Computed values

| Compound | System | Functional | Remark | Enthalpy of mixing from the two-dimensional end members WMoTe4 and WMoS4 of the same structure type [meV atom⁻¹] |
|---|---|---|---|---|
| WMoTe3S | sheet | DFT-PBE | - | -16.50 |
| WMoTeS3 | sheet | DFT-PBE | - | 29.12 |
| WMoTe2S2 | sheet | DFT-PBE | doubtful | -82.54 |